Computed values

* O/ScSi(010) with Sc termination, O present as an atomic layer, axes c < a < b, 5.2 O atoms/nm²: r²SCAN+rVV10 on rescaled rev-vdW-DF2 geometries (remark: the same calculation in rev-vdW-DF2 missed its lab check on pure metals) mean adsorption energy per O atom, O taken from gaseous H<sub>2</sub>O minus H<sub>2</sub>, negative if exothermic -1.72 eV
* a layer of atomic O on the Al-terminated NiAl(100) surface, 10.6 O atoms/nm²: RPBE on rescaled rev-vdW-DF2 geometries (remark: the same calculation in rev-vdW-DF2 missed its lab check on pure metals; the clean slab may be magnetic; the layer reconstructs the surface, and other reconstructions may be lower; metastable, as a structure with a displaced host atom lies lower) mean adsorption energy per O atom, O taken from gaseous H<sub>2</sub>O minus H<sub>2</sub>, negative if exothermic -1.57 eV
* a layer of atomic O on the Ru(10-11) surface, 4.5 O atoms/nm²: BEEF-vdW on rescaled rev-vdW-DF2 geometries (remark: the same calculation in rev-vdW-DF2 missed its lab check on pure metals) mean adsorption energy per O atom, O taken from gaseous H<sub>2</sub>O minus H<sub>2</sub>, negative if exothermic -0.37 eV